{"formula": "C at the Cu(111)/N-terminated wurtzite AlN(0001̄) coincidence interface", "case": "A = 0.72 nm² per solute, coincidence lattice of 13:9 surface meshes, azimuthal rotation 13.9°, AlN strained by -2.2% and -2.2%", "xc": "r²SCAN", "remark": "this method missed its lab check; an idealized interface, with no sites tried inside the AlN; may not be fully relaxed; the conductor would break within itself first; the fracture surfaces are metastable", "Δ(2γ_int) per solute atom in the Rice-Wang model, solute on the Cu fracture surface (negative = embrittling) [eV]": -0.89, "change in work of separation per area for cleavage that leaves the solute on copper [J m⁻²]": -0.20}
{"formula": "interstitial N at the metastable form of the coincidence interface of RuAl(110) with O-terminated α-quartz SiO2(0001)", "case": "A = 1.26 nm² per solute, coincidence lattice of 10:6 surface meshes, azimuthal rotation 0°, SiO₂ strained by 1.1% and -1%", "xc": "RPBE", "remark": "the same calculation in r2SCAN missed its lab check; an idealized interface, with no sites tried inside the SiO2; the partner has distorted; the clean interface may be only metastable; the host has moments that may be an artifact; the interface was relaxed in a higher electronic state; the conductor would break within itself first; the fracture surfaces are metastable; the bare oxygen-rich face may have a lower form", "Rice-Wang change in work of separation per solute atom, solute on the RuAl fracture surface (negative if embrittling) [eV]": 0.18}
{"formula": "interstitial F at the metastable form of the coincidence interface of Al-terminated θ-CuAl2(001) with Ta-terminated WC-type TaN(0001)", "case": "one solute atom per 1.08 nm², matched at 3:15 surface cells, rotated by 15°, TaN strained by 0.1% and -3.7%", "xc": "RPBE", "remark": "the same calculation in r2SCAN missed its lab check; an idealized interface, with no sites tried inside the TaN; the clean interface may be only metastable; the conductor would break within itself first; the fracture surfaces are metastable", "Rice-Wang change in work of separation per solute atom, solute on the TaN fracture surface (negative if embrittling) [eV]": -1.07}
{"formula": "Pt at the coincidence interface of Cu(111) with β-Si3N4(0001)", "case": "one solute atom per 0.50 nm², matched at 9:1 surface cells, rotated by 0°, Si3N4 strained by -0.3% and -0.3%", "xc": "r²SCAN", "remark": "this method missed its lab check; an idealized interface, with no sites tried inside the Si3N4; the conductor would break within itself first; the fracture surfaces are metastable; includes a transfer of charge that parted faces wouldn't have", "Rice-Wang change in work of separation per solute atom, solute on the Si₃N₄ fracture surface (negative if embrittling) [eV]": 1.22, "change in Griffith work of interfacial separation due to the solute, per unit area, solute on the Si₃N₄ free surface after cleavage [J m⁻²]": 0.39}
{"formula": "Si impurity at the (112̄1) symmetric tilt boundary with [11̄00] tilt axis in hexagonal close-packed Ru", "case": "0.84 nm² per solute atom", "xc": "r²SCAN", "remark": "only its sign was checked against measurements; the host has moments that may be an artifact", "Rice-Wang ΔW_sep per solute, most favorable free-surface site on either side of the fracture (< 0 embrittling) [eV]": -1.19, "change in ideal work of separation per area, solute in its most stable free-surface site on either side [J m⁻²]": -0.23}
{"formula": "interstitial N at the coincidence interface of Al3Sc(111) with N-terminated WC-type TaN(0001)", "case": "A = 0.87 nm² per solute, coincidence lattice of 1:4 surface meshes, azimuthal rotation 0°, TaN strained by -1.6% and -1.6%", "xc": "r²SCAN", "remark": "this method missed its lab check; an idealized interface, with no sites tried inside the TaN; the conductor would break within itself first; the fracture surfaces are metastable", "Rice-Wang change in work of separation per solute atom, solute on the TaN fracture surface (negative if embrittling) [eV]": 1.66, "change in Griffith work of interfacial separation due to the solute, per unit area, solute on the TaN free surface after cleavage [J m⁻²]": 0.31}
{"formula": "C_Si at the CoSi₂(111)/β-Si₃N₄(0001) coincidence interface (Si-terminated CoSi₂)", "case": "A = 0.49 nm² per solute, coincidence lattice of 4:1 surface meshes, azimuthal rotation 0°, Si₃N₄ strained by -1.2% and -1.2%", "xc": "RPBE", "remark": "the same calculation in r2SCAN missed its lab check; an idealized interface, with no sites tried inside the Si3N4; the fracture surfaces are metastable", "Rice-Wang change in work of separation per solute atom, solute on the CoSi₂ fracture surface (negative if embrittling) [eV]": 0.11}
{"formula": "B substituting for Si at the (113) twin boundary in C54 TiSi2", "case": "one solute atom per 0.72 nm², with a the shortest axis and c the longest", "xc": "r²SCAN", "remark": "not checked against measurements; the fracture surfaces are metastable", "Rice-Wang ΔW_sep per solute, most favorable free-surface site on either side of the fracture (< 0 embrittling) [eV]": -0.21, "change in ideal work of separation per area, solute in its most stable free-surface site on either side [J m⁻²]": -0.05, "E(solute at its most stable site on either fracture surface) − E(solute substituted in bulk TiSi₂) [eV]": -1.95}
{"formula": "P substituting for Si at the coincidence interface of Si-terminated CoSi2(111) with two sheets of graphene", "case": "one solute atom per 1.10 nm², matched at 3:7 surface cells, rotated by 10.9°, graphene strained by 0.1% and 0.1%", "xc": "RPBE+D4", "remark": "the same calculation in r2SCAN missed its lab check; an idealized interface, with no sites tried inside the graphene", "Rice-Wang change in work of separation per solute atom, solute on the CoSi₂ fracture surface (negative if embrittling) [eV]": 0.02}
{"formula": "N at the Σ5 (310)[001] symmetric tilt grain boundary in fcc Rh", "case": "one solute atom per 0.91 nm²", "xc": "r²SCAN", "remark": "only its sign was checked against measurements", "Rice-Wang ΔW_sep per solute, most favorable free-surface site on either side of the fracture (< 0 embrittling) [eV]": -1.13, "change in ideal work of separation per area, solute in its most stable free-surface site on either side [J m⁻²]": -0.20}
{"formula": "Sn at the Σ19 (116)[1-10] symmetric tilt grain boundary in bcc Mo", "case": "one solute atom per 0.61 nm²", "xc": "PBEsol", "remark": "only its sign in r2SCAN was checked against measurements", "Rice-Wang ΔW_sep per solute, most favorable free-surface site on either side of the fracture (< 0 embrittling) [eV]": -1.61}
{"formula": "F at the coincidence interface of Mo(110) with Si-terminated 3C-SiC(111)", "case": "one solute atom per 0.84 nm², matched at 6:5 surface cells, rotated by 19.5°, SiC strained by 2.3% and 0.2%", "xc": "r²SCAN", "remark": "this method missed its lab check; an idealized interface, with no sites tried inside the SiC; includes a transfer of charge that parted faces wouldn't have", "Rice-Wang change in work of separation per solute atom, solute on the SiC fracture surface (negative if embrittling) [eV]": -4.00, "change in Griffith work of interfacial separation due to the solute, per unit area, solute on the SiC free surface after cleavage [J m⁻²]": -0.76}
{"formula": "Pd at the coincidence interface of Cu(111) with Ta-terminated WC-type TaN(0001)", "case": "one solute atom per 0.66 nm², matched at 4:3 surface cells, rotated by 30°, TaN strained by -0.6% and -0.6%", "xc": "PBEsol", "remark": "the same calculation in r2SCAN missed its lab check; an idealized interface, with no sites tried inside the TaN; the conductor would break within itself first", "Δ(2γ_int) per solute atom in the Rice-Wang model, solute on the Cu fracture surface (negative = embrittling) [eV]": 0.08}
{"formula": "S substituting for Ni at the Σ5 (310)[001] symmetric tilt grain boundary in fluorite NiSi₂", "case": "0.92 nm² per solute atom", "xc": "RPBE", "remark": "not checked against measurements; the fracture surfaces are metastable; the cut leaves faces that lie above the crystal's plain ones", "Rice-Wang ΔW_sep per solute, most favorable free-surface site on either side of the fracture (< 0 embrittling) [eV]": -2.23}
{"formula": "interstitial C at the coincidence interface of Si-terminated CoSi2(111) with bcc Ta(110)", "case": "one solute per 1.22 nm² of interface, lattice-matched at 5:8 surface cells with a 24.7° twist, mismatch strain of 0.5% and -1.5% taken up by Ta", "xc": "r²SCAN", "remark": "this method missed its lab check; an idealized interface, with no sites tried inside the Ta; the conductor would break within itself first", "Δ(2γ_int) per solute atom in the Rice-Wang model, solute on the Ta fracture surface (negative = embrittling) [eV]": -0.75, "change in work of separation per area for cleavage that leaves the solute on tantalum [J m⁻²]": -0.10}
{"formula": "Cl on the Ru sublattice at the Σ7 (321)[1̄11] symmetric tilt GB of CsCl-ordered RuAl", "case": "1.00 nm² per solute atom", "xc": "r²SCAN", "remark": "not checked against measurements; the host has moments that may be an artifact", "Rice-Wang strengthening energy per solute atom (positive = strengthening, negative = embrittling), solute left at its as-cleaved site [eV]": -3.04, "change in work of separation per area, solute retained at the site exposed by cleavage [J m⁻²]": -0.49, "as-cleaved fracture-surface segregation energy relative to substitutional solute in bulk RuAl (negative = attractive) [eV]": -4.69}
{"formula": "Mg at the coincidence interface of Rh(111) with O-terminated α-quartz SiO2(0001)", "case": "one solute atom per 0.81 nm², matched at 13:4 surface cells, rotated by 13.9°, SiO2 strained by -1.5% and -1.5%", "xc": "r²SCAN", "remark": "this method missed its lab check; an idealized interface, with no sites tried inside the SiO2; a lower, rearranged form isn't counted; the host has moments that may be an artifact; the fracture surfaces are metastable; the bare oxygen-rich face may have a lower form", "Δ(2γ_int) per solute atom in the Rice-Wang model, solute on the Rh fracture surface (negative = embrittling) [eV]": 1.08, "change in work of separation per area for cleavage that leaves the solute on rhodium [J m⁻²]": 0.21}
{"formula": "Cu in place of Ru at the RuAl(110) / 3C-SiC(111) (Si-terminated) coincidence interface", "case": "A = 1.64 nm² per solute, coincidence lattice of 13:20 surface meshes, azimuthal rotation 16.1°, SiC strained by 0.8% and -1.3%", "xc": "RPBE", "remark": "the same calculation in r2SCAN missed its lab check; an idealized interface, with no sites tried inside the SiC", "Rice-Wang change in work of separation per solute atom, solute on the RuAl fracture surface (negative if embrittling) [eV]": -0.18}
{"formula": "Mn substitution for Cu at the (112)[11̄0] symmetric tilt GB in CuAl₂ (θ phase)", "case": "0.83 nm² per solute atom", "xc": "RPBE", "remark": "not checked against measurements; the fracture surfaces are metastable", "Rice-Wang ΔW_sep per solute, most favorable free-surface site on either side of the fracture (< 0 embrittling) [eV]": 0.34}
{"formula": "Mn_Al at the Al₃Sc(111)/α-quartz SiO₂(0001) coincidence interface with O-terminated SiO₂", "case": "A = 0.87 nm² per solute, coincidence lattice of 3:4 surface meshes, azimuthal rotation 30°, SiO₂ strained by 1.7% and 1.7%", "xc": "PBEsol", "remark": "the same calculation in r2SCAN missed its lab check; an idealized interface, with no sites tried inside the SiO2; the partner has distorted; a lower structure may exist; the conductor would break within itself first; the fracture surfaces are metastable; the bare oxygen-rich face may have a lower form", "Rice-Wang change in work of separation per solute atom, solute on the Al₃Sc fracture surface (negative if embrittling) [eV]": 0.21}
{"formula": "H at the coincidence interface of Mo(110) with Ta-terminated WC-type TaN(0001)", "case": "one solute atom per 1.05 nm², matched at 15:14 surface cells, rotated by 0.4°, TaN strained by 1.4% and -0.7%", "xc": "PBEsol", "remark": "the same calculation in r2SCAN missed its lab check; an idealized interface, with no sites tried inside the TaN", "Rice-Wang change in work of separation per solute atom, solute on the TaN fracture surface (negative if embrittling) [eV]": -1.12}
{"formula": "interfacial W at coincident Mo(110)/TiN(001)", "case": "A = 0.84 nm² per solute, coincidence lattice of 12:10 surface meshes, azimuthal rotation 26.2°, TiN strained by -1.9% and -4.1%", "xc": "r²SCAN", "remark": "this method missed its lab check; an idealized interface, with no sites tried inside the TiN; the fracture surfaces are metastable", "Δ(2γ_int) per solute atom in the Rice-Wang model, solute on the Mo fracture surface (negative = embrittling) [eV]": -0.01, "change in work of separation per area for cleavage that leaves the solute on molybdenum [J m⁻²]": 0.00}
{"formula": "oxygen incorporated interstitially at the coincidence phase boundary between Si-terminated, (111)-oriented CoSi₂ and (0001)-oriented ruthenium", "case": "one solute per 0.86 nm² of interface, lattice-matched at 7:13 surface cells with a 5.2° twist, mismatch strain of 2% and 2% taken up by Ru", "xc": "PBEsol", "remark": "the same calculation in r2SCAN missed its lab check; an idealized interface, with no sites tried inside the Ru; the conductor would break within itself first", "Δ(2γ_int) per solute atom in the Rice-Wang model, solute on the Ru fracture surface (negative = embrittling) [eV]": -1.54}
{"formula": "B at the Mo(110)/β-Si₃N₄(0001) coincidence interface", "case": "A = 1.05 nm² per solute, coincidence lattice of 15:2 surface meshes, azimuthal rotation 19.5°, Si₃N₄ strained by 3.6% and 1.5%", "xc": "RPBE", "remark": "the same calculation in r2SCAN missed its lab check; an idealized interface, with no sites tried inside the Si3N4; the fracture surfaces are metastable", "Δ(2γ_int) per solute atom in the Rice-Wang model, solute on the Mo fracture surface (negative = embrittling) [eV]": -0.10}